When ordered Si0.5Ge0.5 [Pmma, #51] (-1.2% (100) biaxial strain) is calculated with PBEsol, the longest distance from Ge to its first shell of neighbours is 2.434 Å and the strain normal to the (100) plane is 0.634 %.

When HfPtGe2 [Pmn2_1, #31] (+1% (001) biaxial strain) is calculated with r2SCAN, the longest distance from Ge to its first shell of neighbours is 2.850 Å and the strain normal to the (001) plane is -1.056 %.

When ordered Ge0.25Si0.75O2 [P2/m, #10] (-1.2% [100] uniaxial strain) is calculated with PBE, the longest distance from Ge to its first shell of neighbours is 1.947 Å and the mean transverse strain is 0.340 %.

We ran PBEsol on Ge2SiN4 [Cc, #9] (+3% (100) biaxial strain) and found that its longest distance from Ge to its first shell of neighbours is 1.885 Å and its strain normal to the (100) plane is -2.146 %.